When triclinic In₂GaAlSbP₃ (space group P1) is calculated with PBEsol+D3(BJ) (remark: doubtful: it includes the strain energy of another functional's geometry), the excess enthalpy over a mechanical mixture of I4̄ In₂GaAlP₄ and I4̄ In₂GaAlSb₄ is 28.32 meV per atom.